Simulation summary

HSE06 run on Si atom on the Ga site of a Ga dangling bond backed by three N, near the interface of Si₃N₄ on the polar faces of Al₀.₂₅Ga₀.₇₅N, 0.6 Å into the Al0.25Ga0.75N from interface 1, the metal face, (0001), of Al0.25Ga0.75N against Si3N4 (remark: one site in one model; this method missed its lab check) finished: E_t − E_v (+1/0), Al₀.₂₅Ga₀.₇₅N = 2.55 eV
RPBE//r2SCAN+rVV10 run on pristine rutile SnO₂(110) after substitution of 2 Br for each of 2.3 O/nm², reaction O(surface) + 2 HBr(g) → 2 Br(surface) + H2O(g), 1.29 nm² cell (remark: not checked against measurements; sensitive to the slab's thickness) finished: mean ΔE_rxn from zero up to this coverage = -1.41 eV, incremental reaction energy, averaged from 1.6 per nm² up to this coverage = -1.13 eV
rev-vdW-DF2//r2SCAN+rVV10 run on freestanding WSe₂ monolayer with adsorbed CF₄, coverage 0.66 per nm², intact (remark: not checked against measurements) finished: adsorbate binding energy E_b (more negative = stronger binding) = -0.14 eV
DD-RSH-CAM run on rhombohedral barium metatitanate, Ir at the Ba position finished: minimum Ir–O interatomic distance in charge state -1 = 2.04 Å, Ir off-site displacement, q = -1 = 1.67 Å
rev-vdW-DF2 run on nitrogen interstitial in the subsurface region of Cu(111), the most weakly bound atom of an adsorbed layer of 5.9 N atoms/nm² (3 per cell), with the others left on the surface, most stable site up to 2.15 Å deep (remark: this method missed its lab check on pure metals; this atom moved to a lower site on the surface, so it may no longer be the most weakly bound; metastable, as a structure with a displaced host atom lies lower; reference state: metastable, as a structure with two adatoms bonded lies lower) finished: ΔE relative to on-surface N = 0.41 eV
ωB97M-V/SMD//B3LYP-D4 with no outer waters and a literature proton hydration energy run on ionization equilibrium [Cd(HSO₄)(H₂O)₅]⁺ ⇌ H⁺ + [Cd(SO₄)(H₂O)₅] in aqueous media, ligand, in any protonation state: sulfate (remark: this method missed its lab check; the method's mean absolute error on like measurements is 4.1 log units) finished: −log K_a at 25 °C = -2.9, ΔG°_rxn(25 °C) = -16.5 kJ/mol
HSE06 run on cation-codoped polar orthorhombic ZrO₂ containing Ge (3.12% of cation sites) and Ce (3.12% of cation sites), stress-free, one quasi-random Zr30GeCeO64 cell (remark: not checked against measurements) finished: a lattice parameter = 5.290 Å, b lattice parameter = 5.059 Å, c = 5.089 Å
r2SCAN-D4/SMD//B3LYP-D4 run on Si–N bond cleavage in Si(NH₂)(OH)₂-N(SiH₃)₂ (a silicon nitride cluster model) by OH⁻ with N(CH₃)₄⁺ in aqueous solution, 3 further explicit waters, etchant at 1 mol/L, its parts already together, associative path (remark: this method missed its lab check) finished: relative Gibbs energy of the pre-reactive complex (25 °C, separated reactants as zero) = -19.9 kJ/mol, Gibbs energy of activation Δ‡G for TS1 measured from the isolated reactants (formation of the Si-O bond, 25 °C) = 41.4 kJ/mol, ΔG for forming the first intermediate, an adduct, from the separate reactants at 25 °C = 13.8 kJ/mol, ΔG‡(TS2, H transfer) measured from the separated reactants at 25 °C = 28.2 kJ/mol, second-intermediate free energy referenced to the free reactants (adduct, 25 °C) = -2.0 kJ/mol, relative free energy ΔG of the adduct INT3 at 25 °C with the separated reactants as reference = -10.1 kJ/mol